First-principles data

A random atom in amorphous indium gallium zinc oxide with an atomic ratio of In:Ga:Zn = 4:1:1 (undefected) was studied in r2SCAN ΔSCF (remark: not checked against measurements; a learned potential made the glass), where its mean In 3d core-level binding-energy shift over 14 sites (relative to the In mean in the defect-free film) equals 0.06 eV, its minimum ΔEB(In 3d) over 14 sites, referenced to the mean for In in the defect-free film equals -0.49 eV, its maximum ΔEB(In 3d) over 14 sites, referenced to the mean for In in the defect-free film equals 0.61 eV, its 1σ scatter in ΔEB(In 3d) over 14 sites equals 0.27 eV, its mean shift in In 3d core-electron binding energy (ΔCEBE) across the 5 sites whose first coordination shell is 5 O, measured from the In average in the defect-free film equals 0.12 eV and its mean shift in In 3d core-electron binding energy (ΔCEBE) across the 7 sites whose first coordination shell is 6 O, measured from the In average in the defect-free film equals -0.01 eV.
Within RPBE on r2SCAN geometries, vacancy-mediated migration of Zr in Si2 Ta1 (space group P6222) (Ta-site substitutional–vacancy pair, vacancy also on the Ta site) (remark: not checked against measurements; an upper bound; activation energies built on it missed their lab check) is found to have an activation energy for migration in the [001] direction of 5.38 eV, an upper bound on the migration barrier for three-dimensional diffusion of 5.42 eV and a peak energy of the highest impurity–vacancy exchange step, measured from the most strongly bound impurity–vacancy pair of 4.48 eV.